PET-OMat-S (machine-learned potential) predicts that Al5As2Sb3 (R-3m) (-1% uniaxial strain along [0001]) has an energy difference ΔE with respect to the unstrained lattice of 0.548 meV/atom and an axial stress under uniaxial loading (tensile positive) of -0.941 GPa.